Computed values

BaNiS2 (space group P4/nmm), -1% uniaxial strain along [110] by DFT (PBEsol) → total energy per atom referenced to zero strain 1.039 meV per atom, σ (uniaxial, tension positive) -1.528 GPa